compound; case; functional; remark; result
amorphous HfO₂ surface of 6.7 OH/nm² carrying the O-MoO₂Cl* product of the MoO₂Cl₂ step O-H* + MoO₂Cl₂ → O-MoO₂Cl* + HCl; H2 adsorbed, A = 1.19 nm² per cell; r2SCAN+rVV10; "not checked against measurements; one patch of a glass that a learned potential made"; energy of molecular adsorption, with negative values meaning bound -0.10 eV
O vacancy near the SiO₂/GaN interface, polar faces of GaN; a-SiO₂/GaN(0001) Ga-face, interface 1, 1.2 Å into the a-SiO₂, site bonded to 1 Ga and 1 Si; TASK; "one site in one model; shallow levels aren't counted"; "equilibrium trap charge state with the Fermi level at Ev of GaN 2 e; stable charge q at the GaN conduction-band edge Fermi level position 0.00 e"
H₃PO₄ attack on a Ga(OH)₂(H₂O)-AsH₂ cluster representing GaAs with Ga–As bond rupture in aqueous medium; 1 M etchant, 4 more waters treated explicitly, bond from the metal to the incoming group forms first; PBE0-D3(BJ)/SMD//B3LYP-D4; "this method missed its lab check; includes the metal's uptake of water; the metal may hold too few waters"; "G(reactant complex) − G(separated reactants) at 25 °C -30.9 kJ mol⁻¹; Gibbs free energy of the first transition state (Ga-O bond formation) relative to the separated reactants at 25 °C 7.4 kJ mol⁻¹; ΔG(INT1) at 25 °C relative to separated reactants (scissile bond intact, incoming non-water ligand coordinated to the metal) -45.0 kJ mol⁻¹; TS2 free energy vs. free reactants (2 H transfers, 25 °C) 25.6 kJ mol⁻¹; ΔG(IM2) relative to isolated reactants (bond unbroken, new metal-bound group other than H₂O, T = 25 °C) -11.5 kJ mol⁻¹; Gibbs free energy of TS3 (Ga-As bond cleavage) relative to the separated reactants at 25 °C 0.9 kJ mol⁻¹"
single NO molecule on freestanding ML h-BN with one O-substituted nanopore (central N + 3 nearest neighbors removed, 6 edge atoms replaced); in its physisorption well on the way in; rev-vdW-DF2 on r2SCAN+rVV10 geometries; -; total spin magnetic moment 1 μ_B
second transition state in the aqueous cleavage of the Si-Si bond of Si(SiH3)(SnH3)(OH)-SiH3 (a cluster model of SiGeSn) by HF; "3 further explicit waters, etchant at 1 mol/L, associative path; at this point: Si-Si breaks and 2 H transfers"; ωB97M-V/SMD//B3LYP-D4; a structure keeps a stray imaginary mode; "WBI of the Si–Si bond to the leaving group 0.09; intrinsic atomic orbital partial charge on the central silicon atom 1.03 e; IAO charge q(Si) of the leaving atom -0.25 e"
aqueous conversion of [Sn(SO4)(H2O)3] (distorted seesaw, singlet, ligand bound by 1 sulfuryl O) to [Sn(SO4)(H2O)2] (trigonal pyramidal, singlet, ligand bound by 1 sulfuryl O); "balanced by liquid water; ligand, in any protonation state: sulfate"; r2SCAN-D4/SMD//B3LYP-D4 with no outer waters; not checked against measurements; change in standard Gibbs free energy at 25 °C 2.9 kJ mol⁻¹
bare TiN(100); "reaction [C4H10O3P]* + Ru(dmbd)(CO)3 → [C4H10O3P]Ru(dmbd)(CO)2* + CO (Ru(dmbd)(CO)3 = tricarbonyl(2,3-dimethylbutadiene)ruthenium) at a full inhibitor layer of butylphosphonic acid (bound by BuPO3H2 → PC4H10O3* + ½ H2; 5.6 per nm²), 1.78 nm² cell"; optB88-vdW//r2SCAN+rVV10; "not checked against measurements; from a constrained structure, not a true saddle"; "transition-state energy referenced to the reactants at infinite separation 6.95 eV; activation energy Ea referenced to the adsorbed state 7.56 eV"
3-layer stack of GaSe in AbbA BccB CbbC stacking; site order: bottom to top, uppercase = anion; rev-vdW-DF2; not checked against measurements; "lattice constant a (taken from the isolated layer and kept fixed) 3.783 angstrom; binding energy per pair of adjacent layers 15.55 meV Å⁻²; Δφ (electrostatic potential in vacuum, above minus below) -24.7 mV; 2D sheet polarization normal to the plane (positive toward the top) -0.219 pC/m"